Simulation summary

DFT (PBEsol) run on LaVO₃ (lanthanum vanadium trioxide) [R3̄c, No. 167], strained +4.5% in shear between [112̄0] and [11̄00] (remark: doubtful: the cell may not be fully relaxed) finished: average nearest-neighbor distance ⟨dNN⟩ = 2.053 Å, shortest center-to-vertex distance in the V coordination polyhedron = 1.952 Å, largest V–ligand distance in the first coordination shell = 1.996 Å
HSE06@PBE run on Ga₂AlSb₃ [P6₃mc, No. 186] finished: calculated minimum direct band gap = 0.878 eV
TPSS run on SrInTiO4 [I4mm], at 5 GPa finished: electronic density of states near the Fermi level (within about 0.2 eV) = 0.270 states/eV per atom
PET-OMat-S (machine-learned potential) run on TiFeCoPt [P4mm] finished: volume per atom = 13.6 Å^3/atom
r2SCAN meta-GGA run on YIr₅ [P6/mmm, No. 191] finished: electronic density of states near the Fermi level (within about 0.2 eV) = 1.184 states/eV per atom
MACE-MPA-0 (machine-learned potential) run on YLuO₃ [P3m1, No. 156] finished: stiffness matrix element C44 = 83.51 GPa, Hill-averaged Poisson ratio = 0.357, longitudinal wave velocity of the polycrystalline aggregate = 5.316 km/s, transverse wave speed cT in a polycrystalline solid = 2.506 km/s, Debye temperature ΘD from the average sound velocity = 354.6 K
SevenNet-l3i5 (machine-learned potential) run on Ge3C2Si [P63/mmc] finished: volume per atom = 13.2 Å^3/atom
DFT (PBEsol) run on Co₃Cu₃Sn₂ [Pmm2, No. 25], under uniaxial strain of +2.4% in the [100] direction finished: net spin moment = 0.32 Bohr magnetons per atom